ScHf3Al8 (space group P3m1), neutral N interstitial, 36-atom cell, from the pure elements by DFT-r2SCAN (remark: doubtful) → formation energy -0.88 eV
hexagonal Ca<sub>3</sub>AsP<sub>2</sub> (space group P-62m), Ca<sub>As</sub><sup>0</sup>, 36-site supercell, all Δμ = 0 relative to the elemental phases by MACE-MPA-0 (machine-learned potential) → formation energy 3.44 eV
TiPt2Al (space group P4/mmm), neutral Al-on-Ti antisite, under -1% of biaxial strain in the (001) plane, 48-atom cell, from the pure elements by DFT-r2SCAN → formation energy 0.54 eV
tetragonal TaNb<sub>2</sub>MoCo<sub>12</sub> (space group I4mm), V<sub>Nb</sub><sup>0</sup> (site 2 of 2), 32-site supercell, all Δμ = 0 relative to the elemental phases by DFT-PBEsol → formation energy 4.06 eV
rhombohedral Mg<sub>2</sub>Pt<sub>3</sub>Ga<sub>2</sub> (space group R-3m), Pt<sub>Mg</sub><sup>0</sup>, 28-site supercell, all Δμ = 0 relative to the elemental phases by r2SCAN+rVV10+SOC (remark: doubtful: it includes the strain energy of another functional's geometry) → formation energy 1.43 eV
tetragonal SrCo<sub>2</sub>Ga<sub>2</sub> (space group I4/mmm), V<sub>Ga</sub><sup>0</sup>, 25-site supercell, all Δμ = 0 relative to the elemental phases by PET-OMat-S (machine-learned potential) → formation energy 2.08 eV
La2ZrO5 (space group Cmcm), neutral La vacancy, 32-atom cell, from the pure elements by AM05 (remark: doubtful: it includes the strain energy of another functional's geometry) → formation energy 11.77 eV
Mg3TiTa3N8 (space group R-3m), neutral Ta-on-Mg antisite, 30-atom cell, from the pure elements by PET-OMat-S (machine-learned potential) → formation energy -0.53 eV
monoclinic RuRh<sub>4</sub> (space group C2/m), Ru<sub>Rh</sub><sup>0</sup>, 30-atom supercell, Rh-rich conditions by MACE-MPA-0 (machine-learned potential) → formation energy -0.01 eV
rhombohedral CaNi<sub>2</sub>RuO<sub>6</sub> (space group R3), He<sub>i</sub><sup>0</sup>, 40-site supercell, all Δμ = 0 relative to the elemental phases by DFT-PBEsol (remark: doubtful) → formation energy 1.32 eV
Nb6VPt (space group I4/mmm), neutral V vacancy, 32-atom cell, from the pure elements by r2SCAN+SOC (remark: doubtful: it includes the strain energy of another functional's geometry) → formation energy 1.79 eV
monoclinic In<sub>3</sub>GaAl<sub>2</sub>P<sub>6</sub> (space group Pm), V<sub>Al</sub><sup>0</sup> (site 2 of 2), 24-site supercell, all Δμ = 0 relative to the elemental phases by DFT-PBEsol (remark: doubtful) → formation energy 4.70 eV